{"formula": "CuAl3As2Se2", "sg": "P-4m2", "case": "Sb_As, 1 in 8", "xc": "MACE-MPA-0 (machine-learned potential)", "substitution energy E_sub [eV]": 0.95}
{"formula": "K2PdF6", "sg": "P-3m1", "case": "Ni substituting for Pd, 1 in 6", "xc": "DFT (r2SCAN)", "substitution energy E_sub [eV]": -1.29}
{"formula": "LaNi2Ag3", "sg": "P6/mmm", "case": "Mn_Ni, 1 in 12", "xc": "DFT (PBEsol)", "substitution energy E_sub [eV]": 0.80}
{"formula": "ordered Ba2.5Ca0.5Mg2", "sg": "P4/mmm", "case": "In_Mg (site 2 of 2), 1 in 16", "xc": "PET-MAD-S 1.6 (machine-learned potential)", "substitution energy E_sub [eV]": -1.11}
{"formula": "Sr3RhN3", "sg": "P6_3/m", "case": "Ga_Rh, 1 in 4", "xc": "DFT (PBEsol)", "substitution energy E_sub [eV]": -0.88}
{"formula": "epsilon-InSe", "case": "Y_In (site 2 of 2), 1 in 16", "xc": "DFT (LDA)", "substitution energy E_sub [eV]": -1.26}
{"formula": "scheelite-type BaWO4", "case": "Hf_W, 1 in 8", "xc": "rVV10", "remark": "doubtful: it includes the strain energy of another functional's geometry", "substitution energy E_sub [eV]": 2.30}
{"formula": "monoclinic Cu2SiS3", "case": "Bi_Si, 1 in 6", "xc": "DFT (LDA)", "remark": "doubtful: it includes the strain energy of another functional's geometry", "substitution energy E_sub [eV]": 2.09}
{"formula": "Ti4Ni4Ge3Si5", "sg": "Pm", "case": "Pt_Ni (site 1 of 4), 1 in 8", "xc": "hybrid DFT (HSE06)", "substitution energy E_sub [eV]": -0.65}
{"formula": "K4PtP2", "sg": "R-3m", "case": "Sr_K (6-fold site), 1 in 16", "xc": "r2SCAN+rVV10", "substitution energy E_sub [eV]": -1.36}
{"formula": "In8P3As2Sb3", "sg": "Cm", "case": "Si_P (site 1 of 3), 1 in 9", "xc": "DFT (LDA)", "remark": "doubtful: it includes the strain energy of another functional's geometry", "substitution energy E_sub [eV]": 0.98}
{"formula": "moganite (SiO2)", "case": "Zn_Si (site 2 of 2), 1 in 18", "xc": "PET-OMat-S+D3(BJ) (machine-learned potential)", "substitution energy E_sub [eV]": 8.95}
{"formula": "K5PdO2Br", "sg": "P4/mmm", "case": "Cs substituting for K (10-fold site), 1 in 20", "xc": "hybrid DFT (HSE06)", "remark": "doubtful: it includes the strain energy of another functional's geometry", "substitution energy E_sub [eV]": 0.17}
{"formula": "Mo2V2S3Se5", "sg": "P3m1", "case": "Bi_V (next to 6 Se), 1 in 6", "xc": "rev-vdW-DF2", "substitution energy E_sub [eV]": 4.02}
{"formula": "Ge6Si3C", "sg": "Cm", "case": "Sn substituting for Ge (site 3 of 6), 1 in 18", "xc": "hybrid DFT (HSE06)", "substitution energy E_sub [eV]": 0.72}
{"formula": "Zr2TiNb2N5", "sg": "I4mm", "case": "C substituting for N (next to 2 Nb and 4 Zr), 1 in 25", "xc": "MACE-MPA-0 (machine-learned potential)", "substitution energy E_sub [eV]": 1.18}
{"formula": "rutile IrO2", "case": "Pb_Ir, 1 in 8", "xc": "DFT (r2SCAN)", "remark": "doubtful", "substitution energy E_sub [eV]": 0.90}
{"formula": "ordered In0.25Al0.75P", "sg": "Pm", "case": "Si_Al (site 2 of 3), 1 in 12", "xc": "vdW-DF2", "remark": "doubtful: it includes the strain energy of another functional's geometry", "substitution energy E_sub [eV]": 2.64}
{"formula": "GeSiO4", "sg": "Pmmm", "case": "F substituting for O (next to 3 Ge), 1 in 32", "xc": "DFT (PBEsol)", "substitution energy E_sub [eV]": 2.30}
{"formula": "B4PAsSb2", "sg": "Pmm2", "case": "Se_As, 1 in 8", "xc": "DFT (PBEsol)", "remark": "doubtful", "substitution energy E_sub [eV]": 1.10}
{"formula": "Ti2As", "sg": "P31m", "case": "Nb_Ti (12-fold site), 1 in 18", "xc": "MACE-MPA-0 (machine-learned potential)", "substitution energy E_sub [eV]": 0.52}
{"formula": "Hf5S6Se2Te2", "sg": "Cm", "case": "vanadium-for-hafnium substitution (next to 4 S, 1 Se and 1 Te), 1 in 10", "xc": "vdW-DF2", "remark": "doubtful", "substitution energy E_sub [eV]": 2.37}
{"formula": "ScCoAl5", "sg": "P4/mmm", "case": "Au_Co, 1 in 4", "xc": "TM", "substitution energy E_sub [eV]": 0.96}
{"formula": "HfNb2Mo3", "sg": "P4/mmm", "case": "Zr_Nb, 1 in 8", "xc": "hybrid DFT (HSE06)", "remark": "doubtful: it includes the strain energy of another functional's geometry", "substitution energy E_sub [eV]": 0.74}
{"formula": "inverse spinel NiFe2O4", "sg": "Imma", "case": "Ga substituting for Ni, 1 in 4", "xc": "DFT (PBEsol)", "remark": "doubtful", "substitution energy E_sub [eV]": -1.37}
{"formula": "4Hb-TaSe2", "case": "Sc_Ta (site 1 of 2), 1 in 16", "xc": "r2SCAN+D3(BJ)", "remark": "doubtful: the cells may differ in a second way, such as a distortion that only some of them made, so their differences needn't come from the stated change", "substitution energy E_sub [eV]": -2.26}
{"formula": "WAs2", "sg": "C2/m", "case": "Bi_As (8-fold site), 1 in 24", "xc": "PET-MAD-S 1.6 (machine-learned potential)", "substitution energy E_sub [eV]": 1.45}
{"formula": "In7P2As4Sb", "sg": "Cm", "case": "Pb_In (site 7 of 7), 1 in 21", "xc": "DFT (LDA)", "remark": "doubtful: it includes the strain energy of another functional's geometry", "substitution energy E_sub [eV]": 1.05}
{"formula": "Sr2ZrAlO6", "sg": "Fm-3m", "case": "Ti_Zr, 1 in 4", "xc": "DFT (r2SCAN)", "substitution energy E_sub [eV]": 0.39}
{"formula": "BaTiO3", "sg": "Amm2", "case": "Lu_Ba, 1 in 8", "xc": "SG4", "substitution energy E_sub [eV]": 0.34}
{"formula": "L12 TaCo3", "sg": "Pm-3m", "case": "Ca substituting for Ta, 1 in 8", "xc": "SCAN+rVV10", "remark": "doubtful: it includes the strain energy of another functional's geometry", "substitution energy E_sub [eV]": 3.88}
{"formula": "Rh5Sn3", "sg": "Cmmm", "case": "Ga substituting for Sn (8-fold site), 1 in 12", "xc": "r2SCAN+SOC", "remark": "doubtful: it includes the strain energy of another functional's geometry", "substitution energy E_sub [eV]": -0.40}